Calculated properties

crystal & space group & case & functional & remark & formation energy [eV per atom] \\
\hline
ordered CoZnSn₀.₅Ge₀.₅ & Amm2 & 1/1 SL & rMS-RPBEl & doubtful: it includes the strain energy of another functional's geometry & -0.1 \\
ordered Zr₁.₅Ti₁.₅Sn & P6̄m2 & 1/1 SL & BEEF-vdW & - & -0.3 \\
FePtAuCu & I-4m2 & - & MS1 & - & -0.2 \\
FeRuAlP & Pmm2 & 2/2 SL & PBEsol & - & -0.3 \\